DFT results

orthorhombic Ti₅Si₄ (Pnma), isolated Co solute atom by DFT (PBEsol) -> heat of solution of Co on Ti's site -0.17 eV, heat of solution of Co on Ti's site at saturation 0.79 eV, change of volume by one atom of Co on Ti's site -9.0 Å³